DFT results

Cl6KNb (F-43m), +2.4% biaxial strain in the (001) plane / SevenNet-l3i5+D3(BJ) (machine-learned potential) (remark: without LO-TO splitting) / highest phonon wavenumber at q = 0 (without LO–TO splitting): 359 cm-1
CGe3Si4 (P-43m) / PBEsol / bulk modulus K: 95 GPa
CNNbW (P3m1), -1.2% biaxial strain in the (0001) plane / PBE / density of states N(E) averaged over approximately E_F ± 0.4 eV: 0.403 states/eV per atom / elastic strain energy: 6.923 meV per atom / avg. in-plane stress (+ = tension): -8.582 GPa
HfN2V (P-3m1) / revPBE / DOS(E_F): 0.416 states/eV per atom / avg. Fermi velocity v_F: 3.430 10⁵ m/s / spin polarization near E_F: 18.50 % / largest on-site spin moment: 1.131 μ_B